Simulation summary

Calculations on BaZnTiSe4 (P4/nbm) with DFT (PBEsol) yield a mean electron effective mass of 1.13 electron masses.

Calculations on Zn4Sb3PI4 (Cm) with PBEsol+D3 yield a mean electron effective mass of 0.16 electron masses.

With DFT (PBEsol), we obtain for HfZrTi2O8 (P2) a mean electron effective mass of 2.08 electron masses.

With hybrid DFT (HSE06), we obtain for Li3YAs2 (P-3m1) a mean electron effective mass of 0.32 electron masses.